1. Si2H6 adsorbed on the amorphous InGaZnO4 surface carrying 6.9 OH per square nanometre, coverage 0.86 per nm², reacted: split into SiH4 (unbound) and SiH2 (on O), 1 Si-Si and 1 Si-H bonds opened and 1 Si-H bond formed: rev-vdW-DF2//r²SCAN+rVV10 (remark: not checked against measurements; electrons probably enter the slab's conduction band, so it's sensitive to the cell and method; one small patch, and a learned potential made the glass; the surface is metastable, as it has a lower form; other products may be lower) reaction energy for chemisorption from the gas, with reaction at the surface (negative = exothermic) -1.45 eV
2. α-cristobalite SiO2(101) with 4.9 single silanols per nm², reaction O-SiH2(NHtBu)* → O-SiH2(NH2)* + Me2C=CH2 (alkene elimination; following O-H* + SiH2(NHtBu)2 → O-SiH2(NHtBu)* + tBuNH2; the grafted Si is bonded to one O of the surface), 1.63 nm² cell: HSE06-D3(BJ)//r²SCAN+rVV10 (remark: not checked against measurements) reaction barrier 2.07 eV, reverse activation barrier measured from the adsorbed final state 1.46 eV